Sc8Ga2Sn [C2/m]
functional: DFT (r2SCAN)
resistivity times mean free path along worst axis: 37.0 ×10⁻¹⁶ Ω m²
spin polarisation of current: 25 %